We ran r2SCAN+rVV10 on the reaction H2Se(g) → SeH* + H* (dissociative adsorption) at the two atoms of one dimer (bare Si and bare Si) on otherwise Cl-passivated Si(001)-2×1 surface (periodic surface cell, 2.36 nm²) (remark: not checked against measurements) and found that its adsorption energy before reaction (negative if bound) is -1.21 eV and its reaction energy (from the separated reactants to the product) is -2.92 eV.